Within r²SCAN, SrRhPdSn2 (P4/nmm) is found to have a N(E_F) of 0.53 per eV per atom.
Within r²SCAN, monoclinic Ti4W (P21/m) is found to have a N(E_F) of 1.23 per eV per atom.
tetragonal La5Sn2Sb (I4/mcm) was studied in r²SCAN, where its N(E_F) equals 0.68 per eV per atom.
Within r²SCAN+rVV10, monoclinic Y6As5 (C2/m) is found to have a N(E_F) of 0.24 per eV per atom.
Within r²SCAN, tetragonal Zr3Cu2 (I4/mmm) is found to have a N(E_F) of 0.72 per eV per atom.
rhombohedral Ca2Ag2Zn15 (R-3m) was studied in r²SCAN, where its N(E_F) equals 0.30 per eV per atom.
Within r²SCAN, orthorhombic Ca2RuB10 (Pbam) is found to have a N(E_F) of 0.22 per eV per atom.
tetragonal La3AgN3 (P4/mmm) was studied in r²SCAN, where its N(E_F) equals 0.32 per eV per atom.
hexagonal Y3Mg7Ru (P63/mmc) was studied in r²SCAN, where its N(E_F) equals 0.55 per eV per atom.
Mg2PdPt (Cmmm) was studied in r²SCAN, where its N(E_F) equals 0.20 per eV per atom.
orthorhombic Sc5As2Se2 (Cmce) was studied in r²SCAN, where its N(E_F) equals 0.59 per eV per atom.
RuSbTe (Pmn21) was studied in r²SCAN, where its N(E_F) equals 0.48 per eV per atom.
monoclinic YSn3S6 (P21/m) was studied in r²SCAN, where its N(E_F) equals 0.28 per eV per atom.
monoclinic Ba2MgGa2 (C2/m) was studied in r²SCAN, where its N(E_F) equals 0.67 per eV per atom.
Ba3Pt2Sb3 (Cmcm) was studied in r²SCAN+rVV10, where its N(E_F) equals 0.40 per eV per atom.
inverse Heusler TiFe2Co was studied in r²SCAN, where its N(E_F) equals 0.47 per eV per atom.
tetragonal Hf2GeAs (P4/mmm) was studied in r²SCAN, where its N(E_F) equals 0.35 per eV per atom.
Within r²SCAN, tetragonal Ti3RuPd4 (P4/mmm) is found to have a N(E_F) of 0.47 per eV per atom.
orthorhombic V2Rh3Cu (Cmmm) was studied in r²SCAN, where its N(E_F) equals 0.61 per eV per atom.
Within r²SCAN, Sc6AsO12 (R-3) is found to have a N(E_F) of 0.40 per eV per atom.
tetragonal BaIn2Al2 (P4/nmm) was studied in r²SCAN, where its N(E_F) equals 0.22 per eV per atom.
Within r²SCAN, rhombohedral Hf2S3 (R-3) is found to have a N(E_F) of 0.34 per eV per atom.
Within r²SCAN, hexagonal YPdGa (P-6m2) is found to have a N(E_F) of 0.55 per eV per atom.
cubic Ac4Cu3GaO12 (Im-3m) was studied in r²SCAN, where its N(E_F) equals 0.091 per eV per atom.
Within r²SCAN, orthorhombic Pd4GeAs (Pnma) is found to have a N(E_F) of 0.33 per eV per atom.
Within r²SCAN, orthorhombic ScCoIr2B2 (Cmmm) is found to have a N(E_F) of 0.24 per eV per atom.
Sr8Bi5Sb (I-4) was studied in r²SCAN+rVV10, where its N(E_F) equals 0.79 per eV per atom.
MoRh5Zn4 (P4/mmm) was studied in r²SCAN, where its N(E_F) equals 0.54 per eV per atom.
tetragonal CaSc2Au2 (P4/mbm) was studied in r²SCAN, where its N(E_F) equals 0.83 per eV per atom.
Within r²SCAN+rVV10, beta-AuSe (C2/m) is found to have a N(E_F) of 0.041 per eV per atom.
rhombohedral YNiO3 (R-3c) was studied in r²SCAN+U, where its N(E_F) equals 0.11 per eV per atom.
Within r²SCAN+rVV10, orthorhombic Y3AuSe2 (Immm) is found to have a N(E_F) of 0.76 per eV per atom.